Computed values

[HSE06 on r2SCAN geometries] InGaZnO4 (amorphous, low density, 4.75 g/cm³), Ga atom (neighbours O at 1.84, 1.88 and 1.92 Å; H at 1.53 Å; nearest metal In at 2.99 Å; 1.53 Å from the defect) at an O vacancy holding one H (charge -1; as H on metal; the missing O was bonded to 1 In, 1 Ga and 1 Zn; nearest metals In at 2.0 Å, Zn at 2.0 Å, Ga at 2.0 Å, Ga at 3.0 Å and Zn at 3.7 Å) (remark: such values missed their lab check; a learned potential made the glass; it may ionize in a larger cell; metals trap two of the electrons, and in HSE06 such forms are almost never as stable as charge +1): quadrupole coupling C_Q of ⁷¹Ga = -31.3 MHz, field-gradient asymmetry η = 0.26